Calculated properties

When CrB-type PrGa is calculated with r²SCAN, the elastic tensor component C11 is 92.5 GPa, the elastic tensor component C12 is 39.9 GPa, the elastic tensor component C13 is 35.6 GPa, the elastic tensor component C22 is 90.6 GPa, the elastic tensor component C23 is 33.9 GPa and the elastic tensor component C33 is 101 GPa.
We ran HSE06 on AgZnF3 [#127] and found that its theoretical E_gap is 3.37 eV.
When Cs6RaBr8 [R-3] is calculated with r2SCAN+SOC, the VB spin splitting is 0.00 meV, the linear spin-splitting coefficient for holes is 0.00 eV Å, the conduction-band spin splitting is 0.00 meV and the spin-splitting coefficient α for conduction electrons is 0.00 eV Å.
When the 119Sn Mössbauer spectrum of ZrCoSn [#62] is calculated with r²SCAN, the Sn isomer shift relative to CaSnO3 or SnO2 is 1.53 mm/s, the tin quadrupole splitting Δ is -0.96 mm/s, the Sn-site Vzz is 11.2 ×10²¹ V/m² and the tin electric field gradient (EFG) asymmetry parameter is 0.46.